We ran rev-vdW-DF2 on an ordered monolayer of the alkyne C6H10 (Ge-H* + R-C≡CH → Ge-CH=CHR*, R = butyl) on H-passivated Ge(111) surface with one H per top-layer Ge (3.61 molecules per nm², 1 per cell) (remark: this kind of calculation missed its lab check; such changes were mostly too negative) and found that its ΔΦ (vacuum level shift, no band bending) is -0.85 eV.
When the homogeneous gas reaction in which WHCl5 and BH3 swap ligands to yield WH2Cl4 and BH2Cl is calculated with PW6B95-D3(BJ)//ωB97X-D3(BJ) (ωB97X-V for some structures) (remark: not checked against measurements), the enthalpy of the singlet transition state for step 2 of 2 relative to the separated reactants at 298 K is -69.0 kJ mol⁻¹.